Calculated properties

compound; symmetry; system; functional; remark; result
gas-phase dissociative ionization e⁻ + ZrMeF → ZrF + CH3⁺ + 2 e⁻; -; -; CCSD(T)//ωB97X-D3(BJ); "not checked against measurements; a ground state's spin is unsure"; 0 K thermochemical limit for the reaction 12.56 eV
CsCl-type ScAu; -; -; RPBE + Boltzmann transport with electron-phonon scattering; "the same calculation in r2SCAN missed its lab check on Hall coefficients for a constant mean free path; the lattice has imaginary phonons at 295 K in one or more functionals"; "ordinary low-field Hall coefficient RH at 295 K (negative for electrons) 0.761 ×10⁻¹⁰ m³/C; Hall mobility limited by electron-phonon scattering at T = 295 K 2.2 cm2/V·s"
surface reaction *HCl → *Cl + *H on the Rh(111) surface already carrying 7.0 chlorine atoms per nm²; -; lateral cell area: 1.01 nm²; RPBE//rev-vdW-DF2; "it binds differently on the clean surface; the clean surface's value is doubtful"; transition-state destabilisation relative to the clean surface, both energies referenced to the gas (positive = less stable) 0.71 eV
4H-silicon carbide; No. 186; Zr_i center, ground-state configuration along the migration path; DFT (PBEsol); not checked against measurements; "lowest diagonal component of the elastic dipole tensor in its principal axes, for charge state +4 and a Fermi level at the valence band edge (positive if it swells the crystal) 16.8 eV; middle principal elastic dipole moment at charge +4, Fermi level at VBM (sign convention: positive expands the crystal) 36.6 eV; elastic dipole tensor, max. principal value (q = +4, EF at VBM, > 0 for expansion) 36.6 eV"
gas-phase reaction Co(MeCp)(chd) + H2 → CoH(chd) + MeCpH; -; chd: 1,3-cyclohexadiene; ωB97M(2)//PBE0-D3(BJ); "not checked against measurements; the saddle lies below the separated products; the products need a change of spin; oxidative addition wasn't searched"; ΔH‡ (298 K), one step, relative to separated reactants 207.1 kJ mol⁻¹
wurtzite GaN with Mg on 2.08% of the cation sites and O on 2.08% of the anion sites; -; stress-free, one quasi-random Ga47MgN47O cell, single domain; r2SCAN meta-GGA; the same calculation in r2SCAN+rVV10 missed its lab check; "d33 2.6 pm/V; d31 -1.4 pm/V; d15 -3.0 pm/V; substrate-clamped piezoelectric response d33,f along c 1.93 pm/V"
H⁺ release from aqueous [Cu(HSO4)(H2O)5]⁺ to form dissolved [Cu(SO4)(H2O)5]; -; ligand, in any protonation state: sulfate; PBE0-D3(BJ)/SMD//B3LYP-D4 with no outer waters and a literature proton hydration energy; "the same calculation in ωB97M-V/SMD missed its lab check; the method's mean absolute error on like measurements is 4.1 log units"; acid ionization constant (pK_a) at 25 °C -1.0
interstitial H near the interface of SiO2 on 4H-SiC(1-100); -; 2.3 Å into the amorphous SiO2 from interface 1, bonded to 1 O at charge +1, bonded to 1 O at charge -1, Fermi level at the VBM of 4H-SiC, against H2 molecules; HISS; "one site in one model; probably a metastable form; the H stays a proton, with its electrons on the stack's own atoms; not checked against measurements"; "ΔHf (q = 0) 0.46 eV; ΔHf (q = -1) 2.36 eV"
solid Ti2(C6H15NSi)2(NMe2)4 (C6H15NSi has SMILES CC[Si]([N-2])(CC)CC); -; molecular crystal, space group P21/c, 2 formula units per primitive cell; rev-vdW-DF2; -; "density 1.168 g/cm^3; unit-cell length along the unique axis 12.750 angstrom; lowest zone-centre optical phonon wavenumber 27 1/cm"
the reaction CH4* → CH3* + H* on Si-terminated Mo5Si3(110); -; -; rev-vdW-DF2; this method missed its lab check; "activation energy from the adsorbed reactant 1.07 eV; energy of the activated complex relative to the reactant in the gas phase 0.92 eV"
hexagonal lanthanum oxide; -; Ar_i center; r2SCAN with HSE06 band edges; "the carriers may be the host's own; a lower state may be missing; the guest may have taken a host atom's site; r2SCAN misplaces the host's 4f levels; the host's gap may be too narrow; the carriers probably lie mostly on the host's atoms"; "ε(2+/0) − Ev 1.18 eV; Ec − ε(2+/0) 4.10 eV"
amorphous multicomponent oxide with In, Ga and Zn cations in a mole ratio of 2:1:1; -; "O atom (bonded to 2 In and 1 Ga; 3.59 Å from the defect) at interstitial H (charge -1; as a hydroxyl; nearest metals Ga at 2.4 Å, Ga at 2.7 Å, In at 2.7 Å, Ga at 2.8 Å and Ga at 3.1 Å)"; LAK on r2SCAN geometries; "such values missed their lab check; a learned potential made the glass; the structure isn't a minimum in HSE06; it may ionize in a larger cell; metals trap two of the electrons, and in HSE06 such forms are almost never as stable as charge +1; the sign means little, as η is near 1"; ¹⁷O quadrupolar coupling constant C_Q 3.00 MHz
amorphous multicomponent oxide with In, Ga and Zn cations in a mole ratio of 2:1:2; -; "O atom (bonded to 3 In and 1 Ga; 3.77 Å from the defect) at an O vacancy holding two H (charge +2; as one H on metal and a hydroxyl; the missing O was bonded to 3 In and 1 Ga; nearest metals Ga at 1.8 Å, In at 2.3 Å, In at 2.5 Å, In at 2.5 Å and Ga at 3.6 Å)"; HSE06 on r2SCAN geometries; "such values missed their lab check; a learned potential made the glass; the sign means little, as η is near 1"; ¹⁷O quadrupolar coupling constant C_Q -2.58 MHz
low-density a-InGaZnO4 model with ρ = 4.75 g·cm⁻³; -; In atom (bonded to 4 O at 2.00 to 2.08 Å), non-defective cell, melt-quench realization 3; LAK on r2SCAN geometries; "such values missed their lab check, which had only other elements; a learned potential made the glass; the sign means little, as η is near 1"; ¹¹⁵In quadrupolar coupling constant C_Q -231 MHz
a shorted capacitor of polar (Pca21) Hf0.5Zr0.5O2 (001) between Mo(110) electrodes; -; 8 cation planes thick, ordered alloy, bcc Mo strained to fit the film, abrupt single-domain model, polarization counted from cubic fluorite, with Al in place of all the outermost cations and 1/2 O removed for each outermost cation at its top interface, polarized toward the top interface; LDA on r2SCAN+rVV10 geometries; not checked against measurements; ΔΦBn (top interface, vs. stoichiometric interface) -0.40 eV
bare Mo(110); -; "reaction MoCl5 → MoCl5* (between the inhibitors) at a full inhibitor layer of butanal (bound by butanal → C4H7O* + ½ H2; 5.9 per nm²), less one molecule per cell,, 1.54 nm² cell"; rev-vdW-DF2//r2SCAN+rVV10; "not checked against measurements; the inhibitors move aside, over an unknown barrier; the top may be a constrained point on the way into the layer"; transition-state energy referenced to the reactants at infinite separation -0.99 eV